According to ωB97X-D3(BJ), gaseous MoCl3(NEtMe)⁺ (doublet, cation of: trichloro(ethylmethylamido)molybdenum) has a maximum bond angle θ(Cl-Mo-N) of 112 °.
According to ωB97X-D3(BJ), gaseous MoCl5(NHtBu) (name: (tert-butylamido)pentachloromolybdenum) (remark: the neutral has a lower form) has a maximum bond angle θ(Cl-Mo-N) of 159 °.